Calculated properties

r²SCAN run on zircon-type LuVO4 in I41/amd, -1% uniaxial strain along [110] finished: electron effective mass m* = 1.18 m_e
rVV10 run on CClN in Pmmn finished: electron effective mass m* = 0.89 m_e
GGA-PBEsol run on Pb4HgSe5 in R-3m (remark: doubtful: the gap is so narrow that the bands may be inverted) finished: electron effective mass m* = 0.12 m_e
rVV10 run on quicklime (CaO), -1.2% biaxial strain parallel to (110) (remark: doubtful) finished: electron effective mass m* = 0.57 m_e; vs experiment: unstrained CaO (phase not stated): electron mass 0.5 m_e (700 K, Hall mobility)